According to PBEsol, at 300 K with vibrations, Ga8Rh3Yb3 (#71) has an atomic volume at 300 K with phonon contributions (PBEsol) of 17.67 Å^3/atom.

According to hybrid DFT (HSE06), AuCuI2 (#49) has a theoretical minimum direct energy gap of 1.91 eV.

At the hybrid DFT (HSE06) level, HP-Bi2O3 (#159) shows a theoretical energy band gap of 2.6 eV. In experiments on Bi2O3 (phase not stated), the band gap is 2.8 eV (n-type).

At the PET-OMat, anharmonic (SCPH), on a structure that the potential relaxed and DFT didn't level, SnK2SeO6 (#225) (temperature: 300) shows a lowest static phonon frequency in the supercell at 300 K (SCPH, machine-learned potential) of 74 cm-1, a lowest static phonon frequency among unit-cell-doubling modes at 300 K from SCPH using a machine-learning interatomic potential of 87 cm-1, a SCPH anharmonicity score at 300 K computed with a machine-learned interatomic potential of 0.37, a SCPH phonon free energy at 300 K using a machine learning interatomic potential of 11.6 meV/atom and a temperature above which the structure is dynamically stable by SCPH with a machine-learning interatomic potential of 0.0 K.

At the r2SCAN+rVV10 level, La4B2N5 (#12) shows a net magnetic moment μ of 0.0 μ_B/atom.

According to r2SCAN+rVV10, GeBrCl4 (P-3) has a mass density of 2.24 g/cm^3, a decomposition energy ΔEd (compound minus competing phases) of 63 meV/atom and a cohesive energy (E_coh) of 2.70 eV/atom.

At the r2SCAN+rVV10 level, Tl2I4O3 (#8) shows an orientation-averaged dn/dp of 93.13 10⁻³ per GPa, a largest stress-optical coefficient of 130.74 per TPa, a maximum acousto-optic figure of merit M2 for longitudinal waves of 522.4 10⁻¹⁵ s³/kg and a max. Brillouin FOM (n⁷p²/ρv) of 5977.3 10⁻⁹ m² s/kg.

At the DFT (r2SCAN) level, AlAgSeS (#156) shows a largest principal effective mass of holes of 2.95 m_0, a VB1–VB2 splitting at the VBM of 0.28 eV, a minimum vertical separation between the two lowest conduction bands near the CBM of 1.74 eV, a minimum splitting between the top two valence bands near the VBM of 0.00 eV, an abs(Ec↑ − Ec↓) of 0.00 eV and an energy separation between the VBM and the opposite-spin valence band edge of 0.00 eV.